First-principles data

- MnTe2O5 (space group P42/nbc): r²SCAN+U highest magnetic moment on any atom 4.38 Bohr magnetons, net magnetization 0.00 T, energy advantage of parallel spin alignment over the best alternative arrangement -4 meV per magnetic atom
- Ba16Mn7SnI48 (space group P-1): r²SCAN+U+rVV10 (remark: the magnetic order is undecided) highest magnetic moment on any atom 4.61 Bohr magnetons, net magnetization 0.02 T, energy advantage of parallel spin alignment over the best alternative arrangement -1 meV per magnetic atom
- trigonal TmMn2O6 (space group P-31m): r²SCAN+U (remark: 4f moments left out) highest magnetic moment on any atom 2.53 Bohr magnetons, net magnetization 0.59 T, absolute spin polarisation at the Fermi level 100 %, energy advantage of parallel spin alignment over the best alternative arrangement 35 meV per magnetic atom
- rhombohedral BaY7Mo8F48 (space group R-3): r²SCAN (remark: the magnetic order is undecided) highest magnetic moment on any atom 1.71 Bohr magnetons, net magnetization 0.11 T, absolute spin polarisation at the Fermi level 100 %, energy advantage of parallel spin alignment over the best alternative arrangement -1 meV per magnetic atom
- triclinic Ga24OsB7N32 (space group P1): r²SCAN (remark: the magnetic order is undecided) highest magnetic moment on any atom 0.43 Bohr magnetons, net magnetization 0.02 T, energy advantage of parallel spin alignment over the best alternative arrangement 0.0 meV per magnetic atom
- monoclinic Pa3Mn2Al3 (space group C2/m): r²SCAN (remark: the magnetic order is undecided) highest magnetic moment on any atom 0.06 Bohr magnetons, net magnetization 0.02 T, absolute spin polarisation at the Fermi level 1 %, energy advantage of parallel spin alignment over the best alternative arrangement 0.0 meV per magnetic atom
- tetragonal zirconium monoarsenide (ZrAs) (space group I41md): r²SCAN highest magnetic moment on any atom 0.31 Bohr magnetons, net magnetization 0.00 T, absolute spin polarisation at the Fermi level 0.00 %, energy advantage of parallel spin alignment over the best alternative arrangement -11.4 meV per magnetic atom
- monoclinic Au3F8 (space group P21/c): r²SCAN+D4 (remark: the magnetic order is undecided) highest magnetic moment on any atom 0.57 Bohr magnetons, net magnetization 0.07 T, energy advantage of parallel spin alignment over the best alternative arrangement 0.0 meV per magnetic atom
- Co2SiO4 (space group Imma): r²SCAN highest magnetic moment on any atom 2.57 Bohr magnetons, net magnetization 0.00 T, energy advantage of parallel spin alignment over the best alternative arrangement -50 meV per magnetic atom [measured: Co2SiO4 (orthorhombic, Pnma): ordered moment = 3.3 μB (for Co, 4.2 K)]
- monoclinic MnIr5 (space group P2/m): r²SCAN highest magnetic moment on any atom 3.55 Bohr magnetons, net magnetization 0.00 T, absolute spin polarisation at the Fermi level 0.00 %, energy advantage of parallel spin alignment over the best alternative arrangement -148 meV per magnetic atom
- triclinic Ag16Cd8RhSi7O32 (space group P1): r²SCANh (remark: the magnetic order is undecided) highest magnetic moment on any atom 0.44 Bohr magnetons, net magnetization 0.01 T
- U2Co3Al9 (space group Cmcm): r²SCAN highest magnetic moment on any atom 2.16 Bohr magnetons, net magnetization 0.00 T, absolute spin polarisation at the Fermi level 0.00 %, energy advantage of parallel spin alignment over the best alternative arrangement -24 meV per magnetic atom